According to HSE06 hybrid DFT, Cu5 I13 Ti2 (space group P1) has a computed smallest direct gap of 1.11 eV.
At the r2SCAN with spin-orbit coupling level, Bi1 Ir2 S2 Sb1 (space group P21) shows a VBM spin splitting (r2SCAN) of 294 meV, a r2SCAN Rashba coefficient αR at the valence band maximum of 1.70 eV Å, a fraction of the valence-band-edge spin texture along a single axis (r2SCAN) of 98 %, a r2SCAN spin splitting at the conduction band minimum of 21 meV and a r²SCAN conduction-band-edge Rashba constant of 0.37 eV Å.